DFT results

[GGA-PBEsol] hexagonal La2O2S [P-3m1], +4.5% biaxial strain in the (0001) plane: strain-induced change in total energy = 39.20 meV/atom, average in-plane normal stress (+ tensile, − compressive) = 6.740 GPa